DFT results

According to HSE06 hybrid DFT, AuCoO2 [P63/mmc] has an average volume per atom of 11 Å³/atom.